Dicarbonyl(cyclopentadienyl)(ethyl)ruthenium adsorbed on bare Ru(0001) (1.01 nm² cell) was studied in transition-state theory on r²SCAN+rVV10, where its activation energy for molecular desorption from the Arrhenius equation at 250 °C equals 3.21 eV, its lg(A/s⁻¹) for desorption of the undissociated molecule, T = 250 °C equals 19.8, its lg(k_des/s⁻¹), molecular desorption, T = 150 °C equals -18.4, its lg(k_des/s⁻¹), molecular desorption, T = 250 °C equals -11.1, its lg(k_des/s⁻¹), molecular desorption, T = 350 °C equals -6.1 and its lg(k_des/s⁻¹), molecular desorption, T = 450 °C equals -2.6.

TaCl5 adsorbed on amorphous Si3N4 with surface densities of 4.3 NH2 and 4.3 NH per nm² (surface cell area 1.16 nm²) was studied in transition-state theory on r²SCAN+rVV10 (remark: not checked against measurements; includes a surface proton's move; one patch of a glass that a learned potential made; the slab has a lower form), where its activation energy for molecular desorption from the Arrhenius equation at 250 °C equals 1.91 eV, its lg(A/s⁻¹) for desorption of the undissociated molecule, T = 250 °C equals 18.4, its lg(k_des/s⁻¹), molecular desorption, T = 150 °C equals -4.3, its lg(k_des/s⁻¹), molecular desorption, T = 250 °C equals 0.0, its lg(k_des/s⁻¹), molecular desorption, T = 350 °C equals 3.0 and its lg(k_des/s⁻¹), molecular desorption, T = 450 °C equals 5.1.

H2O adsorbed on a full inhibitor layer of pyrrole (bound by pyrrole + OH* → C4H4N* + H2O; 3.3 per nm²) on amorphous HfO2 film surface with an areal OH density of 6.7/nm² (surface cell area 1.19 nm²) was studied in transition-state theory on r²SCAN+rVV10 (remark: this method missed its lab check on layers' densities and losses; one patch of a glass that a learned potential made), where its activation energy for molecular desorption from the Arrhenius equation at 250 °C equals 1.00 eV, its lg(A/s⁻¹) for desorption of the undissociated molecule, T = 250 °C equals 16.4, its lg(k_des/s⁻¹), molecular desorption, T = 150 °C equals 4.5, its lg(k_des/s⁻¹), molecular desorption, T = 250 °C equals 6.8, its lg(k_des/s⁻¹), molecular desorption, T = 350 °C equals 8.3 and its lg(k_des/s⁻¹), molecular desorption, T = 450 °C equals 9.4.

Within transition-state theory on rev-vdW-DF2//r²SCAN+rVV10, (dimethylamino)dimethyl(3,3,3-trifluoropropyl)silane adsorbed on amorphous Al2O3 film surface with an areal OH density of 7.2/nm² (surface cell area 1.11 nm²) (remark: not checked against measurements; one patch of a glass that a learned potential made; the slab has a lower form) is found to have an activation energy for molecular desorption from the Arrhenius equation at 250 °C of 1.07 eV, a lg(k_des/s⁻¹), molecular desorption, T = 150 °C of 8.3, a lg(k_des/s⁻¹), molecular desorption, T = 250 °C of 10.7 and a lg(k_des/s⁻¹), molecular desorption, T = 350 °C of 12.4.

Within transition-state theory on optB88-vdW//r²SCAN+rVV10, MoO2Cl2 adsorbed on a full inhibitor layer of acetylacetone (enol) (bound by Hacac → C5H7O2* + ½ H2; 3.3 per nm²) on clean Mo(110) (surface cell area 1.54 nm²) (remark: not checked against measurements; the adsorbed precursor is ionized, so this holds only at about one per cell; with estimated vibrations) is found to have an activation energy for molecular desorption from the Arrhenius equation at 400 °C of 0.68 eV, a lg(k_des/s⁻¹), molecular desorption, T = 250 °C of 9.8, a lg(k_des/s⁻¹), molecular desorption, T = 400 °C of 11.3 and a lg(k_des/s⁻¹), molecular desorption, T = 550 °C of 12.2.

HfCl4 adsorbed on a full inhibitor layer of aniline (bound by aniline → C6H6N* + H*; 1.4 per nm²), less one molecule per cell, on amorphous SiO2 after drying, with exposed, strained Si and a free OH coverage of 1.4 per nm² (surface cell area 1.45 nm²) was studied in transition-state theory on HSE06-D3(BJ)//r²SCAN+rVV10 (remark: not checked against measurements; one patch of a glass that a learned potential made; the slab has a lower form; with estimated vibrations), where its activation energy for molecular desorption from the Arrhenius equation at 250 °C equals 1.44 eV, its lg(k_des/s⁻¹), molecular desorption, T = 150 °C equals 0.3, its lg(k_des/s⁻¹), molecular desorption, T = 250 °C equals 3.6 and its lg(k_des/s⁻¹), molecular desorption, T = 350 °C equals 5.8.

Within transition-state theory on r²SCAN+rVV10, tricarbonyl(trimethylenemethane)ruthenium adsorbed on a full inhibitor layer of bis(dimethylamino)dimethylsilane (bound by SiMe2(NMe2)2 → SiC4H12N* + C2H6N*; 1.1 per nm²), less one molecule per cell, on bare (100) face of TiN (surface cell area 1.78 nm²) (remark: not checked against measurements; its electronic state is in doubt; the adsorbed precursor has a lower state, perhaps behind a barrier; with estimated vibrations) is found to have an activation energy for molecular desorption from the Arrhenius equation at 250 °C of 0.95 eV, a lg(A/s⁻¹) for desorption of the undissociated molecule, T = 250 °C of 19.7, a lg(k_des/s⁻¹), molecular desorption, T = 150 °C of 8.3, a lg(k_des/s⁻¹), molecular desorption, T = 250 °C of 10.5 and a lg(k_des/s⁻¹), molecular desorption, T = 350 °C of 11.9.

Within transition-state theory on rev-vdW-DF2//r²SCAN+rVV10, 3-hexyne adsorbed on (0001) surface of wurtzite CoO bearing 5.7 bridging OH groups per square nanometre, representing cobalt native oxide (surface cell area 1.40 nm²) (remark: not checked against measurements; this method nearly closes the oxide's gap) is found to have an activation energy for molecular desorption from the Arrhenius equation at 250 °C of 0.45 eV, a lg(k_des/s⁻¹), molecular desorption, T = 150 °C of 11.5 and a lg(k_des/s⁻¹), molecular desorption, T = 250 °C of 12.5.